| Compound | Space group | System | Functional | Remark | Result |
|---|---|---|---|---|---|
| 4H-SiC | P63mc | P on Si's site next to interstitial H | HSE06 | shallow levels aren't counted | maximum stable defect charge q 2 e; min. stable charge state 0 e |
| monoclinic HfO₂ | - | Mg_Hf-La_Hf pair | HSE06 | the host may rearrange around La_Hf–Mg_Hf(+2); shallow levels aren't counted | maximum stable defect charge q 2 e |
| low quartz (SiO₂) | - | Cuᵢ-N_O pair | HSE06 | shallow levels aren't counted | maximum stable defect charge q 2 e |
| α-GaN | - | P_N-Fe_Ga pair | HSE06 | shallow levels aren't counted | maximum stable defect charge q 1 e; min. stable charge state -1 e |
| monoclinic HfZrO₄ | Pc | V_Zr-F_O pair, ordered arrangement of the alloy atoms | HSE06 | F_O–v_Zr(+1) can rearrange into a lower defect; the host may rearrange around F_O–v_Zr(+1); F_O–v_Zr can rearrange into a lower defect; shallow levels aren't counted | maximum stable defect charge q 1 e |
| wurtzite AlN | P6₃mc | Sc_Al-Be_Al pair | HSE06 | shallow levels aren't counted | maximum stable defect charge q 1 e; min. stable charge state -1 e |
| baddeleyite (ZrO₂) | - | Cl_O-Al_Zr pair | HSE06 | the host may rearrange around Al_Zr–Cl_O(+4); shallow levels aren't counted | maximum stable defect charge q 4 e |